First-principles data

PET-OMAD-S (machine-learned potential) predicts that CaAg2SiS4 (I-42m) has an atomic volume of 22.1 A^3/atom.